1. Sc$_{8}$Hf$_{2}$Zr [C2/m]: r²SCAN mean Sc Bader volume 19.2 Å³, mean Hf Bader volume 39.4 Å³, mean Zr Bader volume 32.9 Å³
2. YPtSi [I4$_{1}$md]: r²SCAN bare Drude plasma energy 4.40 eV, lowest principal unscreened plasma frequency 4.06 eV, lowest plasmon energy ħω_pl 15.69 eV, −ε$_{1}$/ε$_{2}$ at 633 nm 0.56, solar absorptivity of the opaque material 43 %, visible transmittance T$_{vis}$ at a film thickness of 10 nm 42 %